Calculated properties

Formula; Space group; Theory; Remark; Mixing energy relative to Cd3HgTe4 and Cd3HgS4 in the Cm structure [meV/atom]
Cd3HgTeS3; Cm; PBEsol+D3(BJ); doubtful: it includes the strain energy of another functional's geometry; 29.31